r²SCAN gives CoNi2Ga3 in P4/mmm (at 8 GPa) (remark: without LO-TO splitting) a top optical phonon of 259 cm⁻¹.
LDA predicts that AlGe2Sb in #122 (remark: without LO-TO splitting) has a top optical phonon of 371 cm⁻¹.
PBEsol predicts that CsAgSeF6 in #149 (remark: without LO-TO splitting) has a top optical phonon of 507 cm⁻¹.
PBEsol predicts that the Co-Ru compound CoRu7 in #225 (remark: without LO-TO splitting) has a top optical phonon of 220 cm⁻¹.
r²SCAN predicts that HgMn3SeTe3 in #156 (remark: not the ground state; without LO-TO splitting) has a top optical phonon of 221 cm⁻¹.
rVV10 predicts that WO2F2 in #63 (remark: without LO-TO splitting) has a top optical phonon of 792 cm⁻¹.
PBEsol gives sodium mercury selenide (Na2HgSe2) in #139 (under biaxial strain of +1.6% in the (001) plane, other dimensions fixed) (remark: without LO-TO splitting) a top optical phonon of 256 cm⁻¹.
HSE06 predicts that CaAgAl4Ge2 in R-3m (remark: without LO-TO splitting) has a top optical phonon of 308 cm⁻¹.
GAM predicts that La2Zn2PSbO2 in #99 (uniaxial [100] strain of -1.5%) (remark: without LO-TO splitting) has a top optical phonon of 396 cm⁻¹.
HSEsol gives α-VIr in Cmmm (-1% uniaxial strain along [100]) (remark: without LO-TO splitting) a top optical phonon of 407 cm⁻¹.
PBEsol gives lithium bismuth sulfide (Li3BiS4) in #121 (remark: without LO-TO splitting) a top optical phonon of 402 cm⁻¹.
r²SCAN gives FeGeN2 in #194 (remark: without LO-TO splitting) a top optical phonon of 738 cm⁻¹.